HSE predicts that a neutral vacant Sb site (site 1 of 6) in Sb6SeTe8 (P1, #1) (simulation box of 30 atoms) (remark: doubtful) has a net spin moment of the cell of 0.007 μB and a largest spin moment on one atom of 0.003 μB.